DFT results

Er9W4Mn (space group P63/mmc) / GGA-PBE / volume: 24.0 Å³ per atom